Simulation summary

Within r²SCAN+rVV10, the added Co atom (originally bonded to 3 Co) carrying 3 CO on Co(0001) carrying one adatom (1.31 nm^2 surface supercell) (remark: a state may be metastable) is found to have a number of remaining Co–surface bonds of 3.